Simulation summary

(11-20)-oriented wurtzite MgSe surface [P6_3mc, hexagonal], 4.2 Å film
functional: PBE+D3(BJ)
E_vac − E_CBM: 3.2 eV

(11-20)-oriented AlO3Y surface [P3m1, trigonal], 8.3 Å film
functional: LDA
E_vac − E_CBM: 2.2 eV

(110)-oriented zincblende InSb surface, 9.4 Å film
functional: PBE
E_vac − E_CBM: 3.9 eV
measured: electron affinity 4.59 eV (single crystal, (110) face, photoelectric threshold minus gap)

In2GaAlAs4 [Cm], (010) surface, 4.2 Å film
functional: PBEsol
E_vac − E_CBM: 3.7 eV